Computed values

## ordered PbZr0.5Ti0.5O3 (R3m), silicon-on-lead substitution (SiPb), substitutional site 3a, coordination number 9 with O ligands, mean bond length at the site 2.77 Å
r2SCAN results
Bader charge on Si for defect charge state q = +2: 3.29 e
Bader charge on Si for defect charge state q = 0: 1.76 e

## aqueous Ge–Ge bond scission in the Ge model cluster GeH2F–GeH3 by HF, associative attack at 1 molar etchant, with 3 more water molecules included explicitly
ωB97M-V/C-PCM//B3LYP-D4 results
remark: this method missed its lab check; the change with temperature is unreliable; ωB97M-V's barriers for Ge and SiGe are far above those from measured etch rates
log10 of the Eyring rate constant per bond (s⁻¹) at 80 °C and 1 M etchant: -9.8

## MoCl* → Mo* + Cl* on Si-precovered Mo(321) (16.2 Si/nm²), cell cross-section 1.11 nm^2
harmonic transition-state theory on RPBE//rev-vdW-DF2 results
remark: the surface itself rearranges
log10 k_fwd (s⁻¹) at 200 °C: 6.9
log10 k_fwd (s⁻¹) at 300 °C: 7.9
log10 k_fwd (s⁻¹) at 400 °C: 8.5

## clean strained Ge(001)-(2×1), ε∥ = −3.0%, reaction GeH4(g) → GeH3* + H* (dissociative adsorption) at the two atoms of one dimer (bare Ge and bare Ge), periodic surface cell, 2.41 nm²
transition-state theory on r2SCAN+rVV10 results
remark: this method missed its lab check on barriers
log10 of the rate in s⁻¹ per unoccupied site for gas-phase reactant at 1 Torr crossing the barrier at 300 °C: 0.3
log10 of the rate in s⁻¹ per unoccupied site for gas-phase reactant at 1 Torr crossing the barrier at 400 °C: 0.7
log10 of the rate in s⁻¹ per unoccupied site for gas-phase reactant at 1 Torr crossing the barrier at 500 °C: 1.1
lg(k/s⁻¹), adsorbed state → TS, at 300 °C: 6.7
lg(k/s⁻¹), adsorbed state → TS, at 400 °C: 7.6
lg(k/s⁻¹), adsorbed state → TS, at 500 °C: 8.2

## amorphous 5:1:3 indium-gallium-zinc oxide, In atom (bonded to 5 O; 3.81 Å from the defect) at interstitial H (charge -1; as H on metal; nearest metals In at 1.9 Å, In at 1.9 Å, In at 2.5 Å, In at 2.8 Å and Zn at 3.3 Å)
LAK on r2SCAN geometries results
remark: such values missed their lab check, which had only other elements; a learned potential made the glass; usually not the lowest form at this charge
¹¹⁵In NMR quadrupolar coupling parameter C_Q: 144 MHz

## polar orthorhombic (Pca21) HfO2 with N on 3.12% of the anion sites and F on 3.12% of the anion sites, zero stress, Hf32O60N2F2 supercell, single domain, axis 1 ∥ long axis, axis 3 ∥ P (fluorite reference)
r2SCAN+rVV10 results
clamped-ion piezoelectric stress constant e33: 0.59 C/m2
e33^int: -1.71 C/m2
elastic stiffness coefficient C33, clamped-ion contribution: 456 GPa

## bare Si0.5Ge0.5(100), with buckled dimers (p(2×2)), reaction Ge2H6 → GeH2* + H* + GeH3* (in which further bonds part too), 1.22 nm² cell, gas at 10 Pa
transition-state theory on optB88-vdW//r2SCAN+rVV10 results
remark: r2SCAN+rVV10 missed its lab check on sticking probabilities; a lower path may exist; one random arrangement of the alloy; with estimated vibrations
lg(k/s⁻¹) for the reaction starting from the adsorbed state, 250 °C: 5.1

## Ti (P63/mmc), randomly distributed B interstitials, defect-to-lattice-site ratio 6.2:100
PBEsol results
density of states at the Fermi level: 1.0 states/(eV atom)

## ordinary Hf–O bond in the vicinity of the interface of amorphous HfO2 on amorphous In2O3, 2.0 Å into the amorphous HfO2 from interface 1, total charge 0, reaction: Hf-O + H2 → Hf-H + H-O
HSE06 + transition-state theory with a kT/h prefactor results
remark: one path at one site in one model; an end point may not be fully relaxed; more than one step, with one saddle converged; not checked against measurements
log10 of the forward rate constant (s⁻¹) from the ZPE-corrected barrier at 125 °C: -2.2
log10 of the forward rate constant (s⁻¹) from the ZPE-corrected barrier at 400 °C: 4.2

## hydroxylated (101) surface of α-cristobalite SiO2, 4.9 OH nm⁻², all single silanols, reaction O-AlMe2* + NH3 → O-AlMe(NH2)* + CH4 (co-reactant's ligand exchange; following O-H* + AlMe3 → O-AlMe2* + CH4; the grafted Al is bonded to one O and one OH of the surface), periodic surface cell, 1.63 nm²
ωB97M-V//r2SCAN+rVV10 results
remark: r2SCAN+rVV10 missed its lab check on barriers
forward reaction barrier from the adsorbed state: 1.04 eV
ETS relative to separated reactants: 0.08 eV
ΔE‡_rev (adsorbed products): 0.64 eV

## Ta4N5 (I4/m), Al migration by the interstitial mechanism
PBEsol on r2SCAN geometries results
remark: not checked against measurements
migration energy along [001]: 5.14 eV
Em (3D), upper bound: 5.33 eV
solution energy at the highest saddle point, relative to bulk Al: 5.37 eV

## gas-phase ion-pair formation e⁻ + ReO3Me → ReO3⁻ + CH3⁺ + e⁻
ωB97M-V//ωB97X-D3(BJ) results
remark: not checked against measurements
thermodynamic energy threshold E_thr at 0 K: 9.57 eV